First-principles data

[DFT (r2SCAN)] Ba3Sn5 [Cmcm]: longest Ba–neighbour distance in the first coordination sphere = 3.939 Å
[hybrid DFT (HSE06)] Ba4TiRuO8 [Cmmm], -1% uniaxial strain parallel to [010]: longest Ba–neighbour distance in the first coordination sphere = 2.855 Å
[DFT (r2SCAN)] Ba4Sn3Ge9 [Cm], +0.8% uniaxial strain along [001]: longest Ba–neighbour distance in the first coordination sphere = 4.332 Å, mean strain normal to the load axis = -0.216 %
[DFT (r2SCAN)] Ba2InTe4 [P2_1/m], (001) plane strained biaxially by +2%: longest Ba–neighbour distance in the first coordination sphere = 4.292 Å, (001) out-of-plane strain = -1.580 %
[DFT-PBEsol] BaGd2Se3 [C2/m], (100) plane strained biaxially by -0.8%: longest Ba–neighbour distance in the first coordination sphere = 3.182 Å, (100) out-of-plane strain = 0.759 %
[DFT (r2SCAN)] BaTl2O4 [Cmcm], +1% uniaxial strain parallel to [001]: longest Ba–neighbour distance in the first coordination sphere = 3.018 Å, mean strain normal to the load axis = -0.398 %
[DFT (r2SCAN)] ordered Ba0.5Ca0.5RuO3 [Pmn2_1], pressure: 7.5 GPa (remark: doubtful): longest Ba–neighbour distance in the first coordination sphere = 2.994 Å
[DFT (r2SCAN)] BaSr2Hg4 [Immm], -1.5% biaxial strain in the (001) plane: longest Ba–neighbour distance in the first coordination sphere = 3.865 Å, (001) out-of-plane strain = 1.492 %
[hybrid DFT (HSE06)] Ba2ZnBi2 [Ibam], -1.2% uniaxial strain along [010]: longest Ba–neighbour distance in the first coordination sphere = 3.722 Å, mean strain normal to the load axis = 0.277 %
[DFT (r2SCAN)] BaCuO2 [Cmmm], +1.6% uniaxial strain parallel to [010]: longest Ba–neighbour distance in the first coordination sphere = 2.887 Å, mean strain normal to the load axis = -0.372 %
[DFT (r2SCAN)] BaRu2Ge2 [Fddd], pressure: 6 GPa: longest Ba–neighbour distance in the first coordination sphere = 3.629 Å, change in cell volume = -5.298 %
[DFT (r2SCAN)] BaCu2O3 [Cmmm], (001) plane strained biaxially by -0.5%: longest Ba–neighbour distance in the first coordination sphere = 2.797 Å, (001) out-of-plane strain = 0.477 %
[DFT (r2SCAN)] Ba2HgSbBi [Cmc21], +1.5% biaxial strain in the (001) plane: longest Ba–neighbour distance in the first coordination sphere = 3.638 Å, (001) out-of-plane strain = -2.034 %
[DFT (r2SCAN)] BaCuZn2 [Cmcm]: longest Ba–neighbour distance in the first coordination sphere = 3.160 Å
[hybrid DFT (HSE06)] Ba3Sn2O7 [Cmmm]: longest Ba–neighbour distance in the first coordination sphere = 2.922 Å
[DFT-PBEsol] BaLaZnNbO6 [P1]: longest Ba–neighbour distance in the first coordination sphere = 3.132 Å
[DFT (r2SCAN)] BaPdF5 [Immm], (001) plane strained biaxially by +1%: longest Ba–neighbour distance in the first coordination sphere = 2.633 Å, (001) out-of-plane strain = -0.132 %
[hybrid DFT (HSE06)] Ba2ZnO3 [Immm]: longest Ba–neighbour distance in the first coordination sphere = 2.833 Å
[hybrid DFT (HSE06)] Ba5SnS6 [C2/m], -1.5% biaxial strain in the (100) plane: longest Ba–neighbour distance in the first coordination sphere = 3.244 Å, (100) out-of-plane strain = 1.413 %
[DFT (r2SCAN)] BaPbSn2O6 [Amm2]: longest Ba–neighbour distance in the first coordination sphere = 3.089 Å
[hybrid DFT (HSE06)] BaCu2SnS4 [I222], pressure: 1 GPa: longest Ba–neighbour distance in the first coordination sphere = 3.275 Å, change in cell volume = -3.450 %
[DFT (r2SCAN)] orthorhombic Ba2In2O5, -2% uniaxial strain parallel to [010]: longest Ba–neighbour distance in the first coordination sphere = 2.894 Å, mean strain normal to the load axis = 0.648 %
[DFT-PBEsol] BaCoO2 [Cmme], +0.75% biaxial strain in the (010) plane: longest Ba–neighbour distance in the first coordination sphere = 3.264 Å, (010) out-of-plane strain = -0.485 %
[hybrid DFT (HSE06)] ordered Ba0.25Sr0.5Ca0.25S [Cmmm]: longest Ba–neighbour distance in the first coordination sphere = 3.131 Å
[hybrid DFT (HSE06)] Ba2SnTe3 [C2/c], +0.75% biaxial strain in the (001) plane: longest Ba–neighbour distance in the first coordination sphere = 3.526 Å, (001) out-of-plane strain = -0.469 %
[hybrid DFT (HSE06)] Ba2HgAs2 [Cmc2_1], (001) plane strained biaxially by -1.6%: longest Ba–neighbour distance in the first coordination sphere = 3.470 Å
[DFT (r2SCAN)] Ba4NiAgO8 [Cmmm], -1% uniaxial strain parallel to [100]: longest Ba–neighbour distance in the first coordination sphere = 2.894 Å, mean strain normal to the load axis = 0.303 %
[hybrid DFT (HSE06)] BaPdS2 [Cmcm], (001) plane strained biaxially by -1%: longest Ba–neighbour distance in the first coordination sphere = 3.433 Å, (001) out-of-plane strain = 0.607 %
[DFT (r2SCAN)] ordered Ba0.5Ca0.5Cu4P2 [C2/m], (100) plane strained biaxially by +0.75%: longest Ba–neighbour distance in the first coordination sphere = 3.549 Å, (100) out-of-plane strain = -0.400 %
[hybrid DFT (HSE06)] monoclinic Ba2BiTaO6, (010) plane strained biaxially by +1.5%: longest Ba–neighbour distance in the first coordination sphere = 2.876 Å, (010) out-of-plane strain = -1.236 %
[DFT (r2SCAN)] Ba3Au4In2 [C2/m], -0.8% uniaxial strain along [010]: longest Ba–neighbour distance in the first coordination sphere = 4.001 Å, mean strain normal to the load axis = 0.392 %